| compound | space group | case | theory | result |
|---|---|---|---|---|
| spinel CdIn2O4 | - | Cu substitutional on In, 1 out of 8 | TASK | net spin magnetic moment per cell 2 μB; largest on-site spin moment 0.929 μB |
| Pd2 Te3 | P-3m1 | (10-10) slab, 3.5 Å slab | PBEsol | near-Fermi-level density of states (DOS, window half-width ≈ 0.2 eV) 0.282 states/eV per atom |